First-principles data

At the transition-state theory on r²SCAN+rVV10 level, the reaction O-SiCl3* + NH3 → O-SiCl2(NH2)* + HCl (co-reactant's ligand exchange; following O-H* + SiCl4 → O-SiCl3* + HCl; the grafted Si is bonded to one O of the surface) on α-cristobalite SiO2(101) terminated by 4.9 non-geminal single silanol groups per nm² (cell cross-section 1.63 nm² parallel to the surface) (remark: this method missed its lab check on barriers; the products lie above the transition state) shows a log10 of the rate coefficient in s⁻¹ for crossing the barrier out of the adsorbed state at 300 °C of 8.0 and a log10 of the rate coefficient in s⁻¹ for crossing the barrier out of the adsorbed state at 400 °C of 8.8.

According to transition-state theory on rev-vdW-DF2//r²SCAN+rVV10, the reaction Si2H6(g) → Si2H5* + H* (dissociative adsorption) at the two atoms of one dimer (bare Si and bare Si) on clean Si(001)-2x1 with its in-plane lattice constant changed by +1.5% (cell cross-section 2.44 nm² parallel to the surface) (remark: r2SCAN+rVV10 missed its lab check on barriers) has a log10 of the rate coefficient in s⁻¹ for crossing the barrier out of the adsorbed state at 800 °C of 10.6 and a log10 of the rate coefficient in s⁻¹ for crossing the barrier out of the adsorbed state at 1000 °C of 10.8.

At the transition-state theory on r²SCAN+rVV10 level, the etch step (*N)2SiF2 + HF(g) + NH3(g) → (*N)SiF3 + *NH + NH3(g) (HF breaking the Si-N back bond, with NH3 as the proton's relay; once the site has reacted with 1 HF) on NH2/NH-terminated a-Si3N4 (4.3 NH2 nm⁻², 4.3 NH nm⁻²) (Si site with initial bond lengths Si-F 1.59, 1.61 Å and Si-N 1.73, 1.75 Å, breaking the 1.75 Å bond, 1.16 nm² cell) (remark: this method missed its lab check on barriers; a lower path may exist; its edge-sharing tetrahedra may be unusually reactive; one patch of a glass that a learned potential made; one site of one small amorphous model; the surface is metastable, as it has a lower form) shows a common logarithm of the rate coefficient in s⁻¹ for crossing the barrier from the adsorbed state at 25 °C of -11.1, a common logarithm of the rate coefficient in s⁻¹ for crossing the barrier from the adsorbed state at 250 °C of -1.8 and a common logarithm of the rate coefficient in s⁻¹ for crossing the barrier from the adsorbed state at 600 °C of 3.1.

At the transition-state theory on r²SCAN+rVV10 level, the reaction Cl* + H* → HCl(g) (recombinative desorption) at two neighbouring rebonded atoms at a step's foot (Si-Cl and Ge-H) on otherwise Cl-passivated Si(001)-2×1 surface with rebonded SB steps (cell cross-section 4.73 nm² parallel to the surface) (remark: this method missed its lab check on barriers; the products lie above the transition state; the saddle may be that of another motion) shows a log10 of the rate constant in s⁻¹ at 400 °C of -3.9, a log10 of the rate constant in s⁻¹ at 600 °C of 0.3, a log10 of the rate constant in s⁻¹ at 800 °C of 2.9 and a log10 of the rate constant in s⁻¹ at 1000 °C of 4.7.

According to transition-state theory on RPBE//r²SCAN+rVV10, the reaction O-H* + AlBr3 → O-AlBr2* + HBr (first ligand exchange) on hydroxyl-terminated α-Al2O3(0001), 15.3 bridging OH per nm² (cell cross-section 1.37 nm² parallel to the surface) (remark: r2SCAN+rVV10 missed its lab check on barriers; the products lie above the transition state) has a log10 of the rate coefficient in s⁻¹ for crossing the barrier out of the adsorbed state at 100 °C of 0.3, a log10 of the rate coefficient in s⁻¹ for crossing the barrier out of the adsorbed state at 200 °C of 3.0, a log10 of the rate coefficient in s⁻¹ for crossing the barrier out of the adsorbed state at 300 °C of 4.8 and a log10 of the rate coefficient in s⁻¹ for crossing the barrier out of the adsorbed state at 400 °C of 6.0.

At the transition-state theory on RPBE//r²SCAN+rVV10 level, the reaction H* + H* → H2(g) (recombinative desorption) at an adatom and the nearest rest atom (N-H and Al-H) on H-covered AlN(0001)-2×2 with N adatoms (calculated in a cell of 1.00 square nanometers) (remark: r2SCAN+rVV10 missed its lab check on barriers) shows a log₁₀(k/s⁻¹) for barrier crossing at 1100 °C of 3.4, a log₁₀(k/s⁻¹) for barrier crossing at 1350 °C of 4.9 and a log₁₀(k/s⁻¹) for barrier crossing at 1600 °C of 6.1.